DFT results

According to SOGGA, the (001) surface plane of alpha-gallium(II) bromide [Pnna] (15.0 Å slab) has an electron affinity of 3.52 eV.
According to LDA, a 2D slab of Ga2 S1 Se1 [R3m] (2 ML) (remark: doubtful) has an electron affinity of 3.93 eV.
At the PBEsol level, the (11-20) surface plane of β-strontium cyanamide (5.9 Å slab) shows an electron affinity of 1.50 eV.
At the HSE06+D3(BJ) level, a sheet of HfSSe [C2/m] (5 layers) shows an electron affinity of 5.00 eV.
According to vdW-DF3-opt2, the (11-20) surface plane of Bi1 Ge1 Li1 Te3 [P3m1] (8.5 Å slab) has an electron affinity of 3.98 eV.
According to HSE06, the (11-20) surface of MgCd3SeTe3 [P3m1] (4.5 Å film) has an electron affinity of 3.11 eV.
At the PBEsol level, the (001) surface plane of YInO3 (yttrium indium oxide) [Pnma] (5.5 Å slab) shows an electron affinity of 3.96 eV.
At the LDA level, the (11-20) surface plane of Cl1 Cs1 F6 [R-3] (3.9 Å slab) shows an electron affinity of 5.51 eV.
According to r2SCAN, the (11-20) surface plane of Pb3 Se2 Te1 [P-3m1] (6.6 Å slab) has an electron affinity of 4.42 eV.
According to r2SCAN, a neutral O vacancy (site 1 of 3) in a sheet of As2O3 (20-atom cell) has an electron affinity of 2.39 eV.
According to LDA, a neutral S vacancy (site 4 of 4) in a sheet of W2MoS4Te2 (27-atom cell) (remark: doubtful) has an electron affinity of 4.09 eV.
According to vdW-DF-cx, the (001) surface plane of Co1 S1 Se1 [P213] (5.6 Å slab) has an electron affinity of 4.48 eV.
According to HSE06, the (100) surface of KAg2PSe4 [I-42m] (3.4 Å film) has an electron affinity of 3.03 eV.
At the vdW-DF3-opt2 level, the (110) surface plane of Cs2 F6 K1 Rh1 [Fm-3m] (12.7 Å slab) shows an electron affinity of 2.75 eV.
According to HSE06, the (100) surface plane of As1 Ga5 P4 [I-4m2] (7.8 Å slab) has an electron affinity of 3.86 eV.
According to PBEsol, the (010) surface of YScO4 [Cm] (8.9 Å film) has an electron affinity of 1.46 eV.
According to PBEsol, the (110) surface plane of Br6 Rb2 Re1 [Fm-3m] (11.1 Å slab) (remark: not the ground state) has an electron affinity of 4.77 eV.
According to PBEsol, the (010) surface plane of Cd2 Pb1 Se4 Zn1 [Cm] (8.5 Å slab) has an electron affinity of 3.87 eV.
According to HSE06+D3(BJ), a 2D slab of S4 Se2 Sn2 V1 [C2/m] (2 ML) (remark: doubtful: this k-mesh is coarse for a metal) has an electron affinity of 6.16 eV.
According to HSE06@PBE, a 2D slab of Pb2 S1 Te1 (remark: doubtful) has an electron affinity of 2.94 eV.
At the r2SCAN+rVV10 level, the (11-20) surface of Ca2Cu2AsSb [P-6m2] (4.3 Å film) shows an electron affinity of 3.03 eV.
According to N12, the (100) surface plane of Co1 O6 Sr2 Tc1 [I4/m] (5.5 Å slab) (remark: not the ground state) has an electron affinity of 3.55 eV.
At the r2SCAN+SOC level, the (100) surface plane of Al1 As1 B2 P2 [C2] (10.3 Å slab) shows an electron affinity of 4.21 eV.
According to HSEsol, the (110) surface plane of Ca1 Sn1 Sr1 [F-43m] (13.6 Å slab) has an electron affinity of 2.83 eV.
According to HISS, the (010) surface of IrP2 [P21/c] (5.8 Å film) has an electron affinity of 4.72 eV.
According to optB86b-vdW, a sheet of SnB2O3F2 [P31m] (1 layer) (remark: doubtful) has an electron affinity of 6.44 eV.
At the r2SCAN level, the (010) surface of LiLa2NbO6 [P21/c] (8.6 Å film) shows an electron affinity of 1.98 eV.
According to r2SCAN+D3(BJ), a 2D slab of Al1 Au1 Br3 Cl1 [P1] (2 ML) (remark: doubtful) has an electron affinity of 3.99 eV.
At the HISS level, the (100) surface of BiInSe3 [Pnma] (4.9 Å film) shows an electron affinity of 4.73 eV.
According to vdW-DF2, the (11-20) surface plane of Cd3 Hg2 S2 Te3 [R3m] (4.4 Å slab) has an electron affinity of 3.62 eV.
According to PBEsol, the (100) surface plane of Ag1 Cl5 K4 [I4] (4.8 Å slab) has an electron affinity of 2.03 eV.
At the TASK level, the (110) surface of HfNH [F-43m] (5.2 Å film) shows an electron affinity of 2.18 eV.